DFT results

Compound  Functional  Remark  Result
one adsorbed cobalt atom at a step with a triangular microfacet (B type) on the (111) surface of copper  transition-state theory on RPBE with r2SCAN+rVV10's prefactor  the same calculation in r2SCAN+rVV10 missed its lab check on barriers; the prefactor is assumed, and may be tenfold off; only a scale, as the barrier is under 3 kT  exchange-mediated step-descent rate per path, 250 °C 1.6e+11 s⁻¹; exchange-mediated step-descent rate per path, 400 °C 2.8e+11 s⁻¹
Ir/Ir(100), single adatom at a close-packed step  transition-state theory on r2SCAN+rVV10  this method missed its lab check on barriers; the prefactor is assumed, and may be tenfold off  exchange-mediated step-descent rate per path, 25 °C 2.4e-08 s⁻¹; exchange-mediated step-descent rate per path, 100 °C 0.00024 s⁻¹; exchange-mediated step-descent rate per path, 250 °C 8.5 s⁻¹; exchange-mediated step-descent rate per path, 400 °C 2900 s⁻¹